DFT results

| Crystal | Case | Theory | Maximum Hirshfeld spin population on a single terminal H atom bonded to the central Sn | Hirshfeld spin population on the bis(trimethylsilyl)amido ligand |
|---|---|---|---|---|
| gaseous SnH3(hmds)⁻ | doublet, anion of: (bis(trimethylsilyl)amido)trihydridotin | ωB97X-D3(BJ) | 0.19 | 0.23 |